Calculated properties

* SrTiO₃ perovskite with 2 Gd on Sr sites and 1 strontium vacancy per 4 f.u., lowest-energy config. found, stress = 0, SG Pm, pseudocubic a ≤ b ≤ c, single domain, 0 K, const. strain: PBEsol (remark: the same calculation in r2SCAN+rVV10 missed its lab check; the cell is polar, so this may be a frozen ferroelectric's response; omits the quantum motion that keeps real SrTiO3 non-polar) mean zero-frequency dielectric permittivity ε(0) 61.1, static dielectric constant along a 57.9, total (electronic + ionic) dielectric constant along b 34.3, c-axis static dielectric constant 91.0